## CdSbInS4 (I-4, no. 82)
PET-OMAD-S (machine-learned potential) results
elastic constant C11: 29.33 GPa
elastic constant C12: 26.44 GPa
elastic constant C13: 16.23 GPa
elastic constant C33: 29.18 GPa
elastic constant C44: -88.99 GPa

## fcc Fe (Fm-3m, no. 225)
CHGNet 0.3.0 (machine-learned potential) results
remark: not the ground state
elastic constant C11: 32.58 GPa
elastic constant C12: 54.37 GPa
elastic constant C44: 67.34 GPa
experiment: C11 154 GPa (fcc, 1428 K), C12 122 GPa (γ (fcc), single crystal, 1428 K, adiabatic, approximate), C44 77 GPa (γ (fcc), single crystal, 1428 K, adiabatic, approximate)

## SnGeS2 (P4/nmm)
LDA results
elastic constant C11: 8.73 GPa
elastic constant C12: 69.24 GPa
elastic constant C13: 17.22 GPa
elastic constant C33: 35.58 GPa
elastic constant C44: 2.81 GPa

## Na2O (Pn-3m, no. 224)
r2SCAN results
elastic constant C11: 28.22 GPa
elastic constant C12: 33.95 GPa
elastic constant C44: 15.62 GPa

## W2CoNi (P4/mmm, no. 123)
MACE-MPA-0 (machine-learned potential) results
remark: not the ground state
elastic constant C11: 240.4 GPa
elastic constant C12: 368.8 GPa
elastic constant C13: 184.7 GPa
elastic constant C33: 452.9 GPa
elastic constant C44: 90.08 GPa

## CdGa2O4 (R3m, no. 160)
PBEsol results
remark: doubtful: the cell is unstable against strain in DFT
elastic constant C11: -399.7 GPa
elastic constant C12: 686.2 GPa
elastic constant C13: 69.82 GPa
elastic constant C33: 232.9 GPa
elastic constant C44: -134.1 GPa

## PdPt2Ni3Si6 (P4mm)
SevenNet-l3i5 (machine-learned potential) results
elastic constant C11: 194.8 GPa
elastic constant C12: 205.6 GPa
elastic constant C13: 167.8 GPa
elastic constant C33: 354.4 GPa
elastic constant C44: 54.83 GPa

## Cs2InAlCl6 (Fm-3m, no. 225), on the lattice of Cs2InAlBr6
PET-OMAD-S (machine-learned potential) results
elastic constant C11: 17.24 GPa
elastic constant C12: 3.18 GPa
elastic constant C44: -22.85 GPa

## HgTe (Fm-3m), on the lattice of SrTe
PET-OMat-S (machine-learned potential) results
elastic constant C11: 0.52 GPa
elastic constant C12: 12.48 GPa
elastic constant C44: 10.20 GPa

## ThPd2H2 (P6/mmm)
SevenNet-0 (machine-learned potential) results
remark: doubtful: it relaxed to a cell whose proportions differ from the given one's by over 8%
elastic constant C11: 145.6 GPa
elastic constant C12: 153.7 GPa
elastic constant C13: 127.6 GPa
elastic constant C33: 275.0 GPa
elastic constant C44: 14.91 GPa

## Mg4PbSi (R3m)
MACE-MPA-0 (machine-learned potential) results
elastic constant C11: 58.76 GPa
elastic constant C12: 31.77 GPa
elastic constant C13: 25.46 GPa
elastic constant C33: 43.30 GPa
elastic constant C44: -4.79 GPa

## La2GaScO6 (R-3, no. 148)
MACE-MPA-0 (machine-learned potential) results
elastic constant C11: 219.9 GPa
elastic constant C12: 197.2 GPa
elastic constant C13: 94.23 GPa
elastic constant C33: 256.6 GPa
elastic constant C44: -10.49 GPa

## AuAgPdSn (P3m1, no. 156)
PET-OMat-S (machine-learned potential) results
elastic constant C11: 63.07 GPa
elastic constant C12: 83.01 GPa
elastic constant C13: 65.60 GPa
elastic constant C33: 120.8 GPa
elastic constant C44: 24.66 GPa

## RhPtAl2 (P4/mmm)
MACE-MPA-0 (machine-learned potential) results
elastic constant C11: 170.0 GPa
elastic constant C12: 190.8 GPa
elastic constant C13: 178.0 GPa
elastic constant C33: 243.8 GPa
elastic constant C44: 82.66 GPa

## AlCoNi (P3m1, no. 156)
MACE-MPA-0 (machine-learned potential) results
elastic constant C11: 297.7 GPa
elastic constant C12: 144.5 GPa
elastic constant C13: 76.89 GPa
elastic constant C33: 300.9 GPa
elastic constant C44: 49.54 GPa

## TiCoCu2 (P4mm, no. 99)
EAM (force field) results
remark: doubtful: it relaxed to a cell whose proportions differ from the given one's by over 8%
elastic constant C11: 111.1 GPa
elastic constant C12: 118.7 GPa
elastic constant C13: 102.7 GPa
elastic constant C33: 125.2 GPa
elastic constant C44: 81.18 GPa

## TiWAgCu (P4mm, no. 99)
PET-OMat-S (machine-learned potential) results
elastic constant C11: 142.9 GPa
elastic constant C12: 178.7 GPa
elastic constant C13: 112.1 GPa
elastic constant C33: 197.6 GPa
elastic constant C44: 64.81 GPa

## Cr5VC4 (P-3m1, no. 164)
PET-OMat-S (machine-learned potential) results
elastic constant C11: 376.2 GPa
elastic constant C12: 107.1 GPa
elastic constant C13: 150.8 GPa
elastic constant C33: 384.7 GPa
elastic constant C44: -284.0 GPa

## Co (I4/mmm)
PBEsol results
remark: doubtful: the cell is unstable against strain in DFT
elastic constant C11: 218.7 GPa
elastic constant C12: 276.2 GPa
elastic constant C13: 208.7 GPa
elastic constant C33: 295.6 GPa
elastic constant C44: 157.3 GPa

## ScNiP (F-43m, no. 216)
CHGNet 0.3.0 (machine-learned potential) results
elastic constant C11: 190.2 GPa
elastic constant C12: 141.2 GPa
elastic constant C44: -12.09 GPa

## TiGe (P63mc, no. 186), on the lattice of SnGe
LDA results
elastic constant C11: 40.75 GPa
elastic constant C12: 24.77 GPa
elastic constant C13: 27.19 GPa
elastic constant C33: 13.29 GPa
elastic constant C44: 10.68 GPa

## Li2SnWS6 (R3, no. 146)
PET-OMat-S (machine-learned potential) results
elastic constant C11: -294.4 GPa
elastic constant C12: 381.4 GPa
elastic constant C13: 5.70 GPa
elastic constant C33: 23.79 GPa
elastic constant C44: -6.08 GPa

## PbZnSeTe (R3m, no. 160)
PBE results
remark: doubtful: the cell is unstable against strain in DFT
elastic constant C11: 43.81 GPa
elastic constant C12: 25.31 GPa
elastic constant C13: 24.42 GPa
elastic constant C33: 46.89 GPa
elastic constant C44: -8.11 GPa

## Ba2GeVS6 (P-3m1)
PET-OMat-S (machine-learned potential) results
elastic constant C11: 74.70 GPa
elastic constant C12: 29.32 GPa
elastic constant C13: 19.07 GPa
elastic constant C33: 87.43 GPa
elastic constant C44: -16.48 GPa

## AgInSn (F-43m, no. 216)
PET-MAD-S 1.6 (machine-learned potential) results
elastic constant C11: 45.20 GPa
elastic constant C12: 48.37 GPa
elastic constant C44: 0.40 GPa

## MgFeO2 (R-3m, no. 166)
PET-OMat-S (machine-learned potential) results
elastic constant C11: 238.0 GPa
elastic constant C12: 106.2 GPa
elastic constant C13: 87.90 GPa
elastic constant C33: 277.5 GPa
elastic constant C44: -34.99 GPa

## SnO2 (P42/nmc, no. 137)
PBEsol results
remark: doubtful: the cell is unstable against strain in DFT
elastic constant C11: 274.1 GPa
elastic constant C12: 249.6 GPa
elastic constant C13: 75.93 GPa
elastic constant C33: 211.3 GPa
elastic constant C44: -16.16 GPa

## Ta (Fm-3m)
ADP (force field) results
remark: doubtful: the cell is unstable against strain in DFT
elastic constant C11: 85.59 GPa
elastic constant C12: 137.6 GPa
elastic constant C44: 84.18 GPa

## Ti (Im-3m)
GFN1-xTB (tight binding) results
remark: doubtful: the cell is unstable against strain in DFT
elastic constant C11: 108.1 GPa
elastic constant C12: 151.4 GPa
elastic constant C44: 93.56 GPa

## CdPbSSe (R3m, no. 160)
PET-OMat-S (machine-learned potential) results
elastic constant C11: 44.40 GPa
elastic constant C12: 32.84 GPa
elastic constant C13: 31.95 GPa
elastic constant C33: 54.71 GPa
elastic constant C44: -3.10 GPa

## ThZn4C4 (I4/m, no. 87)
r2SCAN results
remark: doubtful: the cell is unstable against strain in DFT
elastic constant C11: 159.0 GPa
elastic constant C12: 130.6 GPa
elastic constant C13: 112.1 GPa
elastic constant C33: 239.8 GPa
elastic constant C44: 6.54 GPa

## CoCu (Pm-3m)
MACE-MPA-0 (machine-learned potential) results
elastic constant C11: 139.7 GPa
elastic constant C12: 167.8 GPa
elastic constant C44: 140.4 GPa